Computed values

r2SCAN run on calcite CaCO3 finished: root-mean-square displacement of Ca along one axis at 298 K = 0.097 Å, root-mean-square displacement of C along one axis at 298 K = 0.093 Å, root-mean-square displacement of O along one axis at 298 K = 0.124 Å
r2SCAN run on Pb2MgWO6 [Pnma] finished: root-mean-square displacement of Pb along one axis at 298 K = 0.105 Å, root-mean-square displacement of Mg along one axis at 298 K = 0.079 Å, root-mean-square displacement of W along one axis at 298 K = 0.065 Å, root-mean-square displacement of O along one axis at 298 K = 0.096 Å
r2SCAN run on BaLa2IrO6(O2) [#10] finished: root-mean-square displacement of Ba along one axis at 298 K = 0.091 Å, root-mean-square displacement of La along one axis at 298 K = 0.075 Å, root-mean-square displacement of Ir along one axis at 298 K = 0.064 Å, root-mean-square displacement of O along one axis at 298 K = 0.089 Å
r2SCAN run on Pt2Sc2O7 [#227] finished: root-mean-square displacement of Pt along one axis at 298 K = 0.044 Å, root-mean-square displacement of Sc along one axis at 298 K = 0.070 Å, root-mean-square displacement of O along one axis at 298 K = 0.066 Å
r²SCAN+rVV10 run on Cd7ZnTe8 [#216] finished: root-mean-square displacement of Cd along one axis at 298 K = 0.158 Å, root-mean-square displacement of Zn along one axis at 298 K = 0.145 Å, root-mean-square displacement of Te along one axis at 298 K = 0.135 Å
r2SCAN run on LiSmEu2O4 [#62] finished: root-mean-square displacement of Li along one axis at 298 K = 0.094 Å, root-mean-square displacement of Sm along one axis at 298 K = 0.066 Å, root-mean-square displacement of Eu along one axis at 298 K = 0.079 Å, root-mean-square displacement of O along one axis at 298 K = 0.086 Å
r2SCAN run on Cr4GeSe8 [#216] finished: root-mean-square displacement of Cr along one axis at 298 K = 0.092 Å, root-mean-square displacement of Ge along one axis at 298 K = 0.087 Å, root-mean-square displacement of Se along one axis at 298 K = 0.092 Å
r2SCAN run on PbTaF7 [#11] finished: root-mean-square displacement of Pb along one axis at 298 K = 0.119 Å, root-mean-square displacement of Ta along one axis at 298 K = 0.092 Å, root-mean-square displacement of F along one axis at 298 K = 0.145 Å
r²SCAN+U run on MnHf(AsO4)2 [I-4m2] finished: root-mean-square displacement of Mn along one axis at 298 K = 0.076 Å, root-mean-square displacement of Hf along one axis at 298 K = 0.058 Å, root-mean-square displacement of As along one axis at 298 K = 0.061 Å, root-mean-square displacement of O along one axis at 298 K = 0.088 Å
r2SCAN run on stannite Cu2MgSnS4 finished: root-mean-square displacement of Cu along one axis at 298 K = 0.133 Å, root-mean-square displacement of Mg along one axis at 298 K = 0.113 Å, root-mean-square displacement of Sn along one axis at 298 K = 0.096 Å, root-mean-square displacement of S along one axis at 298 K = 0.102 Å
r2SCAN run on LaTaO4 [C2/c] finished: root-mean-square displacement of La along one axis at 298 K = 0.068 Å, root-mean-square displacement of Ta along one axis at 298 K = 0.063 Å, root-mean-square displacement of O along one axis at 298 K = 0.085 Å
r2SCAN run on MgPt(BO3)2 [#148] finished: root-mean-square displacement of Mg along one axis at 298 K = 0.070 Å, root-mean-square displacement of Pt along one axis at 298 K = 0.048 Å, root-mean-square displacement of B along one axis at 298 K = 0.064 Å, root-mean-square displacement of O along one axis at 298 K = 0.069 Å
r2SCAN run on PbGaO(BO3) [Pnma] finished: root-mean-square displacement of Pb along one axis at 298 K = 0.088 Å, root-mean-square displacement of Ga along one axis at 298 K = 0.077 Å, root-mean-square displacement of B along one axis at 298 K = 0.078 Å, root-mean-square displacement of O along one axis at 298 K = 0.088 Å
r2SCAN run on Rb3TaO4 [Pnma] finished: root-mean-square displacement of Rb along one axis at 298 K = 0.152 Å, root-mean-square displacement of Ta along one axis at 298 K = 0.115 Å, root-mean-square displacement of O along one axis at 298 K = 0.169 Å
r²SCAN+rVV10 run on Cs3Sb2Br9 [#164] finished: root-mean-square displacement of Cs along one axis at 298 K = 0.202 Å, root-mean-square displacement of Sb along one axis at 298 K = 0.134 Å, root-mean-square displacement of Br along one axis at 298 K = 0.198 Å
r²SCAN+U run on spherocobaltite (CoCO3) finished: root-mean-square displacement of Co along one axis at 298 K = 0.071 Å, root-mean-square displacement of C along one axis at 298 K = 0.069 Å, root-mean-square displacement of O along one axis at 298 K = 0.080 Å
r2SCAN run on Er2SiO4Se [#57] finished: root-mean-square displacement of Er along one axis at 298 K = 0.072 Å, root-mean-square displacement of Si along one axis at 298 K = 0.059 Å, root-mean-square displacement of O along one axis at 298 K = 0.074 Å, root-mean-square displacement of Se along one axis at 298 K = 0.083 Å
r2SCAN run on Y2MgCu2 [#127] finished: root-mean-square displacement of Y along one axis at 298 K = 0.110 Å, root-mean-square displacement of Mg along one axis at 298 K = 0.120 Å, root-mean-square displacement of Cu along one axis at 298 K = 0.117 Å
r2SCAN run on Bi7O5F11 [#5] finished: root-mean-square displacement of Bi along one axis at 298 K = 0.090 Å, root-mean-square displacement of O along one axis at 298 K = 0.098 Å, root-mean-square displacement of F along one axis at 298 K = 0.134 Å
r²SCAN+rVV10 run on BiCO3 [#166] finished: root-mean-square displacement of Bi along one axis at 298 K = 0.105 Å, root-mean-square displacement of C along one axis at 298 K = 0.103 Å, root-mean-square displacement of O along one axis at 298 K = 0.124 Å
r²SCAN+U run on Sr2InMoO6 [#14] finished: root-mean-square displacement of Sr along one axis at 298 K = 0.087 Å, root-mean-square displacement of In along one axis at 298 K = 0.061 Å, root-mean-square displacement of Mo along one axis at 298 K = 0.057 Å, root-mean-square displacement of O along one axis at 298 K = 0.091 Å
r²SCAN+rVV10 run on SbTe [P-3m1] finished: root-mean-square displacement of Sb along one axis at 298 K = 0.124 Å, root-mean-square displacement of Te along one axis at 298 K = 0.107 Å
r²SCAN+rVV10 run on Na3ScBr6 [P-31c] finished: root-mean-square displacement of Na along one axis at 298 K = 0.179 Å, root-mean-square displacement of Sc along one axis at 298 K = 0.146 Å, root-mean-square displacement of Br along one axis at 298 K = 0.173 Å
r2SCAN run on HfRuP [#189] finished: root-mean-square displacement of Hf along one axis at 298 K = 0.063 Å, root-mean-square displacement of Ru along one axis at 298 K = 0.075 Å, root-mean-square displacement of P along one axis at 298 K = 0.067 Å